Hf2ZrNbN4 (P3m1) (at 5 GPa) was studied in PET-OMat-S (machine-learned potential), where its V/N equals 11.8 Å^3/atom.